Simulation summary

Formula  Case  Method  Remark  Ta 4f7/2 relative binding energy (substrate line set to zero) [eV]  ΔBE_initial(Ta 4f7/2) vs. substrate peak [eV]  Final-state contribution to the Ta 4f7/2 core-level shift relative to the substrate peak [eV]
clean (100) facet of the cubic polymorph of TaN (distorted structure)  surface Ta atom (bonded to 5 N, and to Cl of the adsorbate; 0.5 Å below the adsorbate-free surface's top heavy atom; one of 3 alike) beside reacted GaCl3 (split into Cl2Ga (on Ta) and Cl (on Ta)), coverage 0.65 × 10¹⁴ cm⁻²  r2SCAN ΔSCF on r2SCAN+rVV10 geometries  its lab check passed, but had no case like this; the thin slab distorts; the surface is metastable, as it has a lower form; the slab is probably too thin, so it may be 0.4 eV off; other products may be lower  0.02  -0.04  0.06